First-principles data

MgSb2F8 (space group C2/m) by r2SCAN+D3(BJ) (remark: doubtful) → direction-averaged hole mass mh (harmonic mean) 3.160 m0
YLuSi₂O₇ (space group No. 5) by sX-LDA → calculated bandgap 6.23 eV
Na2HgSe2 (space group I4/mmm) by HSE06 → E_f -0.84 eV per atom
CaHOF (space group No. 160) by PBEsol → one-third of the trace of the high-frequency dielectric tensor 2.321, polarization-averaged long-wavelength refractive index 1.523, signed birefringence (nε − nω) -0.056